Formula; Space group; Case; Theory; Remark; Result
amorphous InGaO_x (In/Ga = 2/1); -; "O atom (bonded to 2 In and 1 Ga; 3.82 Å from the defect) at interstitial H (charge -1; as a hydroxyl; nearest metals Ga at 2.4 Å, In at 2.6 Å, In at 2.6 Å, Ga at 2.8 Å and In at 2.9 Å)"; HSE06 on r²SCAN geometries; "such values missed their lab check; a learned potential made the glass; metals trap two of the electrons, and in HSE06 such forms are almost never as stable as charge +1"; oxygen-17 quadrupolar coupling C_Q 4.67 MHz
monoclinic HfO2; P21/c; La on Hf's site next to a vacancy of O, charge -2, spin 1/2, on the O site with 3 Hf at a mean 2.08 Å, about C1 symmetry, nucleus: Hf with 6 O at 2.03 to 2.31 Å, 3.24 Å from the atom with the most spin; HSE06; "hardly checked against measurements for such a metal; the orbital term is left out, and may be large; the isotropic part lacks core polarization"; "¹⁷⁷Hf isotropic hyperfine parameter a_iso -27.9 MHz; ¹⁷⁷Hf anisotropic hyperfine parameter b (A∥ = a + 2b) -2.64 MHz"
krypton–barium neutral-atom pair in isolation; -; in the lowest electronic state located; scalar-relativistic r²SCAN; -; "HOMO eigenvalue at an interatomic distance of 1.4 Å -2.61 eV; HOMO eigenvalue at an interatomic distance of 1.5 Å -2.76 eV; HOMO eigenvalue at an interatomic distance of 1.6 Å -2.33 eV; HOMO eigenvalue at an interatomic distance of 1.8 Å -2.90 eV; HOMO eigenvalue at an interatomic distance of 2 Å -2.84 eV; HOMO eigenvalue at an interatomic distance of 2.2 Å -2.83 eV"
In-Ga-Zn oxide (amorphous, 1:3:2 metal atomic ratio); -; "O atom (bonded to 2 In and 2 Ga; to 2 In and 1 Ga without the defect; 3.95 Å from the defect) at interstitial H (charge -1; as a hydroxyl; nearest metals Zn at 2.4 Å, In at 2.7 Å, In at 2.8 Å, Ga at 2.8 Å and Ga at 3.0 Å)"; LAK on r²SCAN geometries; "such values missed their lab check; a learned potential made the glass; it may ionize in a larger cell; metals trap two of the electrons, and in HSE06 such forms are almost never as stable as charge +1"; oxygen-17 quadrupolar coupling C_Q -2.50 MHz
4H-SiC (P63mc) doped with phosphorus to 1.3×10²¹ cm⁻³ (2.78% of the carbon sites); -; periodic supercell, dopant charge state q = 0, h site next to 4 Si, undoped r2SCAN cell parameters, site point group 3m, SOC not included; LAK on r²SCAN geometries; "not checked against measurements; another form is close in energy, and other methods may prefer it"; "band velocity renormalization v/v_undoped at the Fermi surface (corrected for Brillouin-zone folding) 0.98; spectral weight of the unfolded band at the Fermi surface 88 %; fraction of the band's weight on phosphorus at the Fermi surface 3.6 %; percentage contribution of the replaced atom to the undoped band at the Fermi level 0.7 %"
partially F-terminated AlN(0001) (three F to every four top Al atoms); -; "surface F atom (bonded to Al; 0.1 Å below the adsorbate-free surface's top heavy atom; one of 2 alike) beside reacted HCl (split into Cl (on Al) and H (on F)), at a coverage of 1.00/nm²"; r²SCAN on r²SCAN+rVV10 geometries; "the slab has an unscreened polarization field; other products may be lower"; "ground-state Bader charge of F -0.86 e; Bader charge on core-ionised F, counting the hole's positive charge -0.01 e"
bare (110) face of NiAl; -; "F atom (in F5W; bonded to W; one of 2 alike) of reacted WF6 (split into F5W (on Al and Ni) and F (on Al)), at a coverage of 1.08/nm²"; RPBE ΔSCF on r²SCAN+rVV10 geometries; "its lab check passed, but had no case like this; other products may be lower"; F 1s BE (vs. EF, one-point calibration to experiment) 684.51 eV
Sc-doped wurtzite GaN with Sc on 25% of cation sites; -; (0001) film, +1% biaxial strain, one Ga36Sc12N48 SQS, single-domain; r²SCAN+rVV10; not checked against measurements; "elastic stiffness constant C11 291 GPa; elastic stiffness constant C12 133 GPa; elastic stiffness constant C13 117 GPa; elastic stiffness constant C33 248 GPa; elastic stiffness constant C44 85 GPa"